NbS3-I [P-1] by HSE06+D3 -> longest distance from S to its first shell of neighbours 2.647 Å